First-principles data

B20 PtAl (space group P213), Ag substituting for Pt, 1 in 16 by rev-vdW-DF2 => N(E) within ~0.4 eV of EF 0.127 states/eV per atom
Hg3CdS2Te2 (space group Cm) by HSE06 hybrid DFT => N(E) within ~0.4 eV of EF 0.053 states/eV per atom
MgTiPd14 (space group P4/mmm), neutral Mg on the Pd site (site 2 of 5), simulation box of 32 atoms by LAK (remark: doubtful: the average over energy may be far from the value at the Fermi level itself, and can even change the other way) => N(E) within ~0.4 eV of EF 0.875 states/eV per atom
HfTaCrN3 (space group C2/m) by MS1 => N(E) within ~0.4 eV of EF 0.374 states/eV per atom, near-EF spin polarization 5.74 %, largest single-site spin moment (m_max) 2.561 μB
VCo3 (space group Pm-3m), Hf incorporated on the vanadium sublattice, 1 of 8 replaced by BLYP => N(E) within ~0.4 eV of EF 1.043 states/eV per atom
NbW4S8Se2 (space group Cm), neutral W vacancy defect (next to 4 S and 2 Se), simulation box of 30 atoms by r2SCAN meta-GGA => N(E) within ~0.4 eV of EF 0.319 states/eV per atom
Ge3Sb2SeTe5 (space group Cm), neutral Ge on the Te site (site 1 of 5), simulation box of 33 atoms by HSE06 hybrid DFT => N(E) within ~0.4 eV of EF 0.298 states/eV per atom
Ir3Rh (space group P4/mmm), Ni incorporated on the Ir sublattice (next to 12 Ir), 1 of 24 replaced by BEEF-vdW => N(E) within ~0.4 eV of EF 1.113 states/eV per atom
NbW3S2Se6 (space group Imm2), Ga incorporated on the W sublattice (next to 6 Se), 1 of 6 replaced by r²SCAN+D3(BJ) => N(E) within ~0.4 eV of EF 0.459 states/eV per atom
Ag9Ga2Sn (space group P4/mmm), neutral Ag vacancy defect (site 2 of 4), simulation box of 24 atoms by DFT (PBEsol) (remark: doubtful) => N(E) within ~0.4 eV of EF 0.346 states/eV per atom
Pd3Ni3In14 (space group R3m), Tl incorporated on the In sublattice (next to 4 In and 3 Ni), 1 of 28 replaced by DFT (PBEsol) => N(E) within ~0.4 eV of EF 0.265 states/eV per atom
In2GaAs2Sb (space group P-3m1), Ge incorporated on the Ga sublattice, 1 of 4 replaced by HSE06 hybrid DFT => N(E) within ~0.4 eV of EF 0.384 states/eV per atom
ScAl2Si (space group I-4m2), neutral Al vacancy defect (site 2 of 2), simulation box of 36 atoms by DFT (PBEsol) => N(E) within ~0.4 eV of EF 0.430 states/eV per atom
Ru10Pd2Ga11Pb (space group P1) by HSEsol => N(E) within ~0.4 eV of EF 0.282 states/eV per atom
VCoSi (space group Pnma) by DFT (PBEsol) => N(E) within ~0.4 eV of EF 0.766 states/eV per atom
SrPdIn2Ga2 (space group Cmc21) by HSE12s => N(E) within ~0.4 eV of EF 0.335 states/eV per atom, alloy formation enthalpy from the Cmcm parent compounds SrPdIn4 and SrPdGa4 36.92 meV per atom
TiW3 (space group R-3m) by HSE06 hybrid DFT => N(E) within ~0.4 eV of EF 0.632 states/eV per atom
YScRhNi (space group F-43m), neutral Sc on the Rh site, simulation box of 32 atoms by r2SCAN meta-GGA => N(E) within ~0.4 eV of EF 0.657 states/eV per atom
Nb2WGe2 (space group P4/mbm) by r2SCAN meta-GGA => N(E) within ~0.4 eV of EF 0.570 states/eV per atom, isotropic shear modulus μ (Hill approximation) 105.1 GPa, isotropic Young's modulus in the Voigt–Reuss–Hill (VRH) scheme 269.4 GPa, C11 342.9 GPa, C12 159.2 GPa, C13 146.9 GPa
Ti3TaNb2GeSi2 (space group Amm2) by HISS+SOC => N(E) within ~0.4 eV of EF 0.494 states/eV per atom, alloy formation enthalpy from the P-62m parent compounds Ti3Nb3GeSi2 and Ti3Ta3GeSi2 0.088 meV per atom
La6IrTe2 (space group P31m), neutral La self-interstitial, simulation box of 27 atoms by HSE06 hybrid DFT => N(E) within ~0.4 eV of EF 0.742 states/eV per atom
Sn2SiGe2 (space group Cm), P incorporated on the Ge sublattice (next to 1 Ge, 1 Si and 2 Sn), 6.25% P substitution by r²SCAN+rVV10 => N(E) within ~0.4 eV of EF 0.162 states/eV per atom
SnZnGe2O6 (space group R3) by DFT-LDA => N(E) within ~0.4 eV of EF 0.126 states/eV per atom
palladium monotelluride (space group R3m) by DFT-LDA => N(E) within ~0.4 eV of EF 0.483 states/eV per atom
CsCl-type MgTb by DFT (PBEsol) (remark: doubtful) => N(E) within ~0.4 eV of EF 3.773 states/eV per atom
NbCo4Ag (space group F-43m), neutral H in an interstitial position, simulation box of 24 atoms by TM => N(E) within ~0.4 eV of EF 1.091 states/eV per atom, near-EF spin polarization -46.44 %, total spin moment per cell 17.66 μB, largest single-site spin moment (m_max) 1.445 μB
Ge2Si13C (space group Cm) by HSE06 hybrid DFT => N(E) within ~0.4 eV of EF 0.018 states/eV per atom
YAgAl (space group P31m) by DFT (PBEsol) => N(E) within ~0.4 eV of EF 0.590 states/eV per atom
MoAl5 (space group R-3c), Bi incorporated on the Al sublattice (next to 10 Al and 2 Mo), 10% Bi substitution by r²SCAN+rVV10 => N(E) within ~0.4 eV of EF 0.392 states/eV per atom
Hf4Ti3N7 (space group R3m), O incorporated on the N sublattice (site 7 of 7), 4.76% O substitution by HSE06 hybrid DFT => N(E) within ~0.4 eV of EF 0.288 states/eV per atom
Ca3Cu2Ni2As4 (space group P-3m1), Ti incorporated on the Ca sublattice (next to 6 As and 6 Cu), 1 of 9 replaced by DFT (PBEsol) => N(E) within ~0.4 eV of EF 0.467 states/eV per atom, near-EF spin polarization 13.49 %, total spin moment per cell 0.898 μB, largest single-site spin moment (m_max) 0.803 μB
Ag2CuAl4 (space group Cm) by AM05 => N(E) within ~0.4 eV of EF 0.317 states/eV per atom